According to DFT-PBEsol, the band of the O-H stretch of hydrogen-bonded OH bonded to Si (one mode per cell) at the reacting site before the step Al-O-H* + Hf(NMe2)4 → Al-O-Hf(NMe2)3* + HNMe2 (earlier: AlMe3 monomer binds at O-H and loses Me as CH4, then H2O replaces the grafted group's Me with OH, releasing CH4 (twice)) on low-cristobalite SiO2(101) (single-silanol coverage: 4.9 nm⁻²) (lateral cell size 1.6 nm²) (remark: such values missed their lab check in r2SCAN+rVV10) has an ω_harm of 2945 cm^-1.

At the rev-vdW-DF2 level, the band of the skeletal bend at C bonded to three C and Ru (the higher in wavenumber of 2 such; 2 modes per cell) at the reacting site after the step Si-H* + Ru(EtCp)(dmpd) → Si-Ru(EtCp)* + Hdmpd (dmpd = 2,4-dimethylpentadienyl) on Si(100)-(2×1), with one H on each dimer atom (1.2 nm² cell) (remark: the product may have lower forms) shows an ω_harm (intensity-weighted mean) of 604 cm^-1.

At the DFT-PBEsol level, the band of the Hf-O stretch of OH bonded to Hf (mixed with the torsion of OH bonded to Hf; one mode per cell) at the reacting site before the step O-H* + GaEt3 → O-GaEt2* + C2H6 on hydroxylated monoclinic HfO2(-111), with 2.3 terminal OH and 2.3 bridging OH per nm² (1.3 nm² cell) (remark: such values missed their lab check in r2SCAN+rVV10) shows an ω_harm of 508 cm^-1.

At the r2SCAN+rVV10 level, the band of the skeletal bend at C bonded to O and Ru (mixed with the antisymmetric Ru-C stretch of C bonded to O and Ru; skeletal bend at Ru bonded to six C and N; the lower in wavenumber of 2 such; one mode per cell) at the reacting site after the step Ru(chd)(CO)3 → Ru(chd)(CO)2* + CO (chd = 1,3-cyclohexadiene) on (0001) surface of β-Si3N4 bearing 6.0 NH2 and 6.0 NH per square nanometer (lateral cell size 1.5 nm²) (remark: such values missed their lab check in r2SCAN+rVV10; the product may have lower forms) shows an ω_harm of 454 cm^-1 and a harmonic vibrational frequency upon H-to-D isotopic substitution of 454 cm^-1.